Si₃GeSn₂ in I-4m2, (100)-oriented surface, film thickness: 8.3 Å, termination: H
functional: HSEsol
calculated E_gap: 1.5 eV

zinc-blende SnGe, (110)-oriented surface, film thickness: 11.0 Å, termination: H
functional: DFT (PBE)
calculated E_gap: 0.3 eV